First-principles data

| Compound | Space group | Case | Functional | Remark | Result |
|---|---|---|---|---|---|
| V₂CSn MAX phase | - | - | mBEEF | - | formation energy -0.4 eV/atom |
| Mg2C | Fm-3m | +2.25% biaxial strain in the (110) plane, other dimensions held | PBEsol | - | lowest ω_opt(Γ) (< 0 if imaginary) 345.9 cm^-1 |
| BaMgGa₃ | I4̄m2 | - | PBEsol | - | volume 23 Å³/atom |
| L12 CrPt3 | Pm-3m | +1.5% biaxial strain in the (001) plane | PBEsol+DMFT | - | largest persistent d-electron local moment in the paramagnet 3.591 Bohr magnetons; maximum equal-time d-shell moment 3.821 Bohr magnetons |
| BaSr₃AsGe₃ | Pmm2 | - | PBEsol | - | volume 29 Å³/atom |
| In₂GaP₃ | Cmc2₁ | - | PBEsol | - | orientationally averaged effective hole mass (harmonic average) 0.182 m_0; Hill shear modulus 36.60 GPa; Hill-averaged Young's modulus 93.76 GPa; Poisson's ratio (Hill) 0.281; calculated Vickers hardness (empirical relation) 5.526 GPa |
| Zr₂AgIn | Cmmm | - | PBEsol | without LO-TO splitting | highest-frequency Γ mode without LO–TO splitting 223 cm^-1 |
| BaAgBiSe₃ | P2₁/m | - | PBEsol+D3(BJ) | doubtful: it includes the strain energy of another functional's geometry | formation energy -0.8 eV/atom |
| YGe₂TaO₈ | I4̄ | - | PET-MAD-S 1.6 (machine-learned potential) | - | K_0 213 GPa |
| ordered Sc₀.₂₅Ga₀.₅Al₀.₂₅N | Cmmm | +3% biaxial strain in the (010) plane, other dimensions held | LDA | - | computed bandgap 0.0 eV |
| LaAu₄Zn | F4̄3m | on the lattice of LaPt4Zn | r²SCAN | - | computed bandgap 0.0 eV |
| ScPtPd₂ | P4/mmm | - | rev-vdW-DF2 | without LO-TO splitting | highest-frequency Γ mode without LO–TO splitting 221 cm^-1 |